Calculations on CdZn5O6 [P3m1, No. 156] (at the lattice parameters of CuZn5O6) with r²SCAN yield an average nearest-neighbor distance of 1.948 angstrom and a mean bond length between the Cd site and its 4 nearest neighbours of 2.129 angstrom. With HSE06, we obtain for Sr2MnGe2OS6 [P-421m] (spins alternating (100) planes) a net magnetization of 0.00 μ_B/atom. With HSE06, we obtain for SnIn2GeP4 [Fmm2, No. 42] (under biaxial strain of +3% in the (001) plane, other dimensions fixed) an electronic DOS in a window of about ±0.2 eV centered on the Fermi energy of 0.069 states/eV per atom. With HSE06, we obtain for cubic spinel ZnGa2O4 (uniaxially strained by +1.6% along [001]) a calculated Eg (direct) of 4.507 eV, an energy difference ΔE with respect to the unstrained lattice of 1.176 meV per atom and a uniaxial stress (tension positive) of 2.426 GPa.